Calculated properties

* an isolated pair of neutral Os and Ir atoms, lowest electronic state found, classical scattering by the repulsive part of the potential, Os striking Ir at rest, by laboratory energy: scalar-relativistic r2SCAN (remark: not checked against measurements) nuclear stopping cross section (at 199 eV) 516 eV Å², nuclear stopping cross section (at 597 eV) 1080 eV Å², nuclear stopping cross section (at 1990 eV) 2200 eV Å², nuclear stopping cross section (at 5969 eV) 3900 eV Å²
* amorphous In-Zn oxide (In:Zn = 1:5), Zn atom (neighbours O at 1.89, 1.90 and 1.91 Å; nearest metal Zn at 2.85 Å; 3.72 Å from the defect) at an O vacancy (charge +2; the missing O was bonded to 1 In and 3 Zn; nearest metals Zn at 1.7 Å, Zn at 1.9 Å, Zn at 2.5 Å, In at 2.7 Å and Zn at 3.3 Å): LAK ΔSCF on r2SCAN geometries (remark: not checked against measurements; a learned potential made the glass; includes a lasting rearrangement of the glass; without the cell's charged background, about 0.2 eV higher per unit of positive charge) core-level Zn 2p binding-energy shift (relative to its element's mean in the defect-free film) 0.88 eV
* monoclinic HfO2 in P21/c, Al on Hf's site next to In on Hf's site, charge -1, spin 1/2, about C1 symmetry, nucleus: Hf with 7 O at 2.04 to 2.25 Å, 6.69 Å from the atom with the most spin: r2SCAN on HSE06 geometries (remark: this charge is never the stable one; the isotropic part lacks core polarization) isotropic ¹⁷⁷Hf hyperfine coupling a 1.72 MHz, axial ¹⁷⁷Hf hyperfine coupling b (A∥ = a + 2b) 0.25 MHz
* alpha-Al2O3 in R-3c, La on Al's site next to interstitial Cu, charge 0, spin 1/2, about C1 symmetry, nucleus: Al with 6 O at 1.77 to 2.11 Å, 4.08 Å from the atom with the most spin: r2SCAN on HSE06 geometries (remark: this charge is never the stable one; the isotropic part lacks core polarization) isotropic ²⁷Al hyperfine coupling a 33.2 MHz, axial ²⁷Al hyperfine coupling b (A∥ = a + 2b) 1.54 MHz
* HfSiO4 in I41/amd, F on O's site next to P on Si's site, charge -1, spin 1/2, about C1 symmetry, nucleus: O with 1 Si at 1.66 Å and 2 Hf at 2.07 to 2.28 Å, 2.87 Å from the atom with the most spin: HSE (remark: this charge is never the stable one) net p spin on the atom (in its PAW sphere) 0.008 electrons
* Ru(0001) surface with a 1/4 ML p(2×2) oxygen adlayer in hcp hollow sites, O atom (bonded to C and Hf, and to Ru of the surface; one of 2 alike) of intact adsorbed Hf(OtBu)4, surface coverage 0.57 nm⁻²: r2SCAN ΔSCF on r2SCAN+rVV10 geometries (remark: its lab check passed, but had no case like this; a bond of the surface opens) core-level O 1s binding energy (from the Fermi level, calibrated to one measured line) 530.28 eV
* indium at the coincidence-lattice interface of rhodium (111) with the (0001) face of β-phase Si3N4, solute at its lowest-energy site, one per 1.56 nm², with Si3N4 strained 2% and 2% to fit a 25:3 surface-cell match at 30° rotation: r²SCAN (remark: an idealized interface, with no sites tried inside the Si3N4) shortest In-Rh distance from the solute 2.67 Å, shortest In-N distance from the solute 2.95 Å, shortest In-Si distance from the solute 3.03 Å, Bader charge of the In solute 0.85 e, Hirshfeld magnetic moment of the In solute 0.00 μB, Voronoi volume of the In solute 16.1 Å³
* 4H-SiC in P63mc, C on Si's site next to F on C's site, 4H polytype, charge 0, spin 1/2, on the hexagonal site of Si and the quasi-cubic site of C, about Cs symmetry, nucleus: F with 1 Si at 1.62 Å, part of the defect, 2.4 Å from the atom with the most spin: PBEsol on HSE06 geometries (remark: in a test radical the isotropic part was over 25% off the all-electron value) isotropic ¹⁹F hyperfine coupling a 28.9 MHz, axial ¹⁹F hyperfine coupling b (A∥ = a + 2b) 12.4 MHz
* initially bare InP(110), after adsorbing 5.4 Br per nm², reaction Br(g) → Br(surface), 1.47 nm² cell: RPBE//r2SCAN+rVV10 (remark: r2SCAN+rVV10 missed its lab check on metals; a rebuilt layer, which a real surface needn't reach) mean reaction energy (from zero up to this coverage) -2.35 eV
* wurtzite BeO in P63mc, no. 186, V_O–C_O complex, at the energy minimum of the migration path: r²SCAN (remark: a rival form or path lies close; not checked against measurements) relaxation volume (charge -2, Fermi level at the valence band top) 7.7 Å³, relaxation volume (charge -2, Fermi level at the conduction band bottom) -8.1 Å³
* Si at the fcc Cu Σ13(431)[-111] STGB, sitting substitutionally on Cu positions, solute excess counted as 3.07 solute atoms per nm²: r²SCAN shortest Si-Cu distance 2.26 Å, Bader charge of the Si solute 0.21 e, expansion normal to the boundary, relative to the clean one 0.02 Å
* As2Se3 in C2/m, no. 12, Al_i center: DD-RSH-CAM (remark: a lower state may be missing; this method missed its lab check) lowest stable charge 0.00 e
* H-passivated Ge(110) slab, one H per top Ge atom, with 0.7 HF per square nanometre adsorbed on it, removal of one surface atom as GeHF(g), in-plane supercell area: 1.36 nm2: rev-vdW-DF2//r2SCAN+rVV10 (remark: not checked against measurements; a rebuilt layer, which a real surface needn't reach; an upper bound) removal energy (at the easiest site found, with any ligands taken from the surface) 2.79 eV
* Au in Fm-3m, no. 225, Fe_Au at the 60° 1/2⟨110⟩ dislocation, 1/2⟨110⟩(111) slip system, dislocation line along ⟨110⟩, one defect every 8.7 Å along the dislocation: GGA-PBEsol distance from Fe to its nearest atom (in the bulk) 2.83 Å, Löwdin charge of Fe (in the bulk) 0.42 e, Hirshfeld moment of Fe (in the bulk) 3.05 μB
* atom of oxygen bound to the Si termination of HfSi(210) (axes chosen so that b < c < a): rev-vdW-DF2 (remark: this method missed its lab check) formation energy (against H2O(g) and H2(g)) -1.77 eV
* In-Ga-Zn oxide (amorphous, 2:1:3 metal atomic ratio), Zn atom (bonded to 4 O; 2.64 Å from the defect) at an O vacancy holding one H (charge -1; as H on metal; the missing O was bonded to 3 In and 1 Zn; nearest metals In at 2.0 Å, In at 2.1 Å, Zn at 2.4 Å, Zn at 3.2 Å and Zn at 3.2 Å): r²SCAN (remark: such values missed their lab check; a learned potential made the glass; it may ionize in a larger cell; metals trap two of the electrons, and in HSE06 such forms are almost never as stable as charge +1; includes a lasting rearrangement of the glass) quadrupole coupling C_Q of ⁶⁷Zn 19.3 MHz, field-gradient asymmetry η 0.65
* gaseous NCO, name: the neutral radical of the isocyanato ligand: G0W0@ωB97X-D3(BJ)//ωB97X-D3(BJ) (remark: not checked against measurements) binding energy of occupied level 1 (counted from the highest, with levels of like energy grouped) 12.1 eV, binding energy of occupied level 2 (counted from the highest, with levels of like energy grouped) 12.6 eV, binding energy of occupied level 3 (counted from the highest, with levels of like energy grouped) 13.5 eV, binding energy of occupied level 4 (counted from the highest, with levels of like energy grouped) 15.1 eV, binding energy of occupied level 5 (counted from the highest, with levels of like energy grouped) 15.8 eV, binding energy of occupied level 6 (counted from the highest, with levels of like energy grouped) 16.4 eV
* V/MgO(100) (single adatom, bare surface): GGA-PBEsol (remark: the same calculation in r2SCAN+rVV10 missed its lab check on barriers; assumes that the spin changes freely along the path; functionals disagree on its spin) hopping diffusion barrier in the easiest direction 0.516 eV
* amorphous Ga2O3, O atom (bonded to 3 Ga at 1.81 to 1.89 Å), defect-free, quenched sample 6: r2SCAN with semicore states (remark: such values missed their lab check; a learned potential made the glass) quadrupole coupling C_Q of ¹⁷O 5.78 MHz
* Zr in P63/mmc, in shear on (0001) along [2-1-10], other stresses relaxed: r²SCAN (remark: this method missed its lab check) ideal shear strength (first peak of the true stress) 3.69 GPa, ratio of the ideal strength to the shear modulus 0.110
* a-InGaZnO4 functionalized with OH at 6.9 groups/nm², Br atom (in Br2HOSn; bonded to Sn; one of 2 alike) of the adsorbed product of the step O-SnBr3* + H2O → O-SnBr2(OH)* + HBr (earlier: SnBr4 binds at O-H and loses Br as HBr), surface coverage 0.86 nm⁻²: r2SCAN ΔSCF on r2SCAN+rVV10 geometries (remark: not checked against measurements; one small patch, and a learned potential made the glass; the surface is metastable, as it has a lower form; the product may have lower forms) core-level Br 3d5/2 binding-energy shift (relative to Br bonded to Sn in gaseous SnBr4) -2.47 eV, initial-state part of the Br 3d5/2 shift (relative to Br bonded to Sn in gaseous SnBr4) -1.63 eV, final-state (screening) part of the Br 3d5/2 shift (relative to Br bonded to Sn in gaseous SnBr4) -0.84 eV
* Si3N4 capped with SiO2, Si atom (bonded to 3 O at 1.59 to 1.83 Å and 1 N at 1.67 Å; 2.5 Å from the defect's centre; 1.2 Å into the amorphous SiO2 from the interface) at an O vacancy (charge +2; 0.2 Å into the amorphous SiO2 from the interface) in a stack: HSE06 ΔSCF (remark: atoms' shifts narrowly missed their lab check; one small model of the interface; the defect has rebonded away from its first site; the frozen core made Si's shifts 12% too large in test molecules; includes this model's interface dipole) core-level Si 2p binding-energy shift (relative to the mean line inside the amorphous Si3N4 without the defect) 3.22 eV
* MgZn3Se4 in P-43m, no. 215, Hf_Zn center, chemically ordered alloy, elemental reservoirs (Δμi = 0 for all species): HSE (remark: a hybrid suits this metal reservoir poorly; not checked against measurements) formation energy with Fermi level in mid gap 0.00 eV, most stable charge with Fermi level in mid gap 2 e, formation energy with Fermi level at valence band top (charge +2) -2.64 eV, formation energy with Fermi level at valence band top (charge +1) -0.80 eV
* substitutional Sc on the Al site with a paired N vacancy at the 180° domain boundary on the (21-30) plane in wurtzite AlN, IDB* inversion domain boundary, kinks every 2½ unit cells, wall step by motion of these kinks, defect charge +1, positions (0.333, 0.667, 0) and (-0.333, 0.333, 0) in units of the nonpolar parent's lattice vectors, 1 defect per 123 Å² of wall: HSE06 on r2SCAN+rVV10 geometries (remark: not checked against measurements; uncorrected for its images' field, which can attract the wall) highest overall climb for the wall to pass the defect (easier direction) 1.872 eV, highest overall climb for the wall to pass the defect (harder direction) 1.922 eV
* ZrSi2 in Cmcm, no. 63, freestanding 0.73-nm-thick (001)-oriented thin film, 4 atomic layers thick, [1-10] transport direction, T = 300 K: RPBE on rescaled r2SCAN geometries (remark: not checked against measurements) ballistic conductance per width 4.46 G₀/nm, ballistic conductance per cross-sectional area 0.469 ×10¹⁵ S/m², ratio to the bulk's ballistic conductance per area 2.02, ratio to the bulk's conductivity (at the same constant relaxation time) 2.43
* In-Ga-Zn oxide (amorphous, 1:1:2 metal atomic ratio), O atom (bonded to 1 Ga and 3 Zn; 2.92 Å from the defect) at an O vacancy holding one H (charge +1; as H on metal; the missing O was bonded to 2 Ga and 1 Zn; nearest metals Ga at 1.8 Å, Zn at 2.2 Å, Ga at 2.9 Å, Zn at 3.1 Å and Zn at 3.2 Å): r²SCAN (remark: not checked against measurements; a learned potential made the glass; includes a lasting rearrangement of the glass; without the cell's charged background, about 0.2 eV higher per unit of positive charge; with the core hole its sign may differ) initial-state O 1s binding-energy shift (relative to its element's mean in the defect-free film) 0.32 eV, initial-state O 1s binding-energy shift (relative to the same atom without the defect) 0.17 eV
* amorphous In-Ga-Zn oxide (In:Ga:Zn = 1:2:1), O atom (bonded to 1 In, 1 Ga and 1 Zn; 2.67 Å from the defect) at an O vacancy with one H 3.5 Å away (charge -1; as H on metal; the missing O was bonded to 1 In and 2 Ga; the metals nearest to the vacant site are In at 1.5 Å, Ga at 1.7 Å, In at 2.6 Å, Ga at 2.9 Å and Ga at 3.2 Å): LAK on r2SCAN geometries (remark: such values missed their lab check; a learned potential made the glass; metals trap two of the electrons, and in HSE06 such forms are almost never as stable as charge +1) quadrupole coupling C_Q of ¹⁷O 5.08 MHz
* glassy AlOF, ligand transfer F* + NbCl5 → Cl* + NbFCl4, which hands Cl to a top Al atom (originally bonded to 4 F and 2 O), in-plane supercell area: 1.39 nm2: r2SCAN+rVV10 (remark: not checked against measurements; one site of one small amorphous model; the starting site has a lower form) adsorption energy before reaction (negative if bound) -1.62 eV, reaction energy (from the separated reactants to the separated products) 0.09 eV, reaction energy (from the separated reactants to the adsorbed products, before desorption) -0.32 eV, desorption energy of the gaseous product 0.40 eV
* GeO2/Ge(001) interface, Ge atom (bonded to 1 H at 1.51 Å and 3 O at 1.73 to 1.77 Å; 3.7 Å into the amorphous GeO2 from the interface) in a stack: r2SCAN ΔSCF on HSE06 geometries (remark: atoms' shifts narrowly missed their lab check; one small model of the interface; includes this model's interface dipole) core-level Ge 2p binding-energy shift (relative to the mean line inside the Ge) 1.93 eV
* aqueous species Ge(C6H4O2)2(OH)(H2O)⁻, octahedral, singlet, ligand bound by 4 phenolic O; ligand, in any protonation state: catecholate: B3LYP-D4/C-PCM with 12 explicit outer waters mean bond length from Ge to the ligand's phenolic O 1.910 Å, mean bond length from Ge to hydroxide 1.851 Å, mean bond length from Ge to water 2.012 Å, number of hydrogen bonds donated to the outer waters 3, number of hydrogen bonds accepted from the outer waters 6
* TaN(10-11) surface reaction Ta(CH3O)(NH2)* → Ta(CH3O)(NH)* + H* (ε phase, N-terminated slab): r2SCAN+rVV10//rev-vdW-DF2 (remark: this method puts whole depositions too far uphill) reaction energy (each species adsorbed separately) -1.05 eV
* amorphous gallium-zinc oxide (2:1 Ga:Zn), O atom (bonded to 2 Ga and 2 Zn; 2.49 Å from the defect) at interstitial H (charge -1; as H on metal; nearest metals Ga at 1.7 Å, Zn at 1.8 Å, Ga at 2.2 Å, Zn at 3.0 Å and Ga at 3.1 Å): LAK on r2SCAN geometries (remark: such values missed their lab check; a learned potential made the glass; usually not the lowest form at this charge) quadrupole coupling C_Q of ¹⁷O 1.52 MHz